Simulation summary

Task: estimate the r2SCAN meta-GGA result for RePt3 in R-3m.
Answer: formation energy per atom -0.09 eV atom⁻¹

Task: estimate the r2SCAN meta-GGA result for Sr2Nb5O9 in P4/mmm.
Answer: bulk modulus 198 GPa

Q: What does r2SCAN meta-GGA give for KCa2CuO2Cl3 in Amm2?
A: The density ρ is 3.07 g cm⁻³, the E_hull (compound itself excluded from the hull) is 57 meV atom⁻¹ and the cohesive energy (E_coh) is 4.32 eV atom⁻¹.

Q: What does HSE06 hybrid DFT give for Tl2Ca4O5 in P-3m1?
A: The computed energy gap is 2.47 eV.

Q: What does PBEsol+DMFT at 600 K give for CrCO3 in C2/c (double counting: following, kelvin: 600)?
A: The minimum of the magnetic-ion character at the VBM and at the CBM (DMFT, 0 if gapless or if the gap is set by a wide band) is 68 % and the average long-lived magnetic moment of the Cr atoms from DMFT is 3.9 Bohr magnetons.

Q: What does vdW-DF-cx give for Si(BO3)Cl in P-1?
A: The computed difference between the minimum direct gap and the fundamental band gap of the freestanding monolayer is 0.00 eV, the IP of the freestanding monolayer is 8.02 eV, the work function difference ΔΦ between the two faces of a free-standing layer is 0.46 eV, the computed band gap increase from bulk to freestanding monolayer is 0.06 eV and the areal magnetization of an isolated monolayer is 0 μB per nm².

Task: estimate the r2SCAN meta-GGA result for HfW4C5 in P63/mmc.
Answer: density ρ 15.09 g cm⁻³, E_hull (compound itself excluded from the hull) 47 meV atom⁻¹, cohesive energy (E_coh) 7.94 eV atom⁻¹ and Fermi-level density of states 0.10 per eV per atom

Task: estimate the r2SCAN meta-GGA result for RbO3 in P21.
Answer: total magnetic moment per atom 0.00 μ_B/atom